r2SCAN with semicore states predicts that an In atom (bonded to 5 O at 2.06 to 2.22 Å) in amorphous In-Ga-Zn oxide (In:Ga:Zn = 1:3:2) (defect-free, quenched sample 7) (remark: such values missed their lab check, which had only other elements; a learned potential made the glass) has a quadrupole coupling C_Q of ¹¹⁵In of -103 MHz.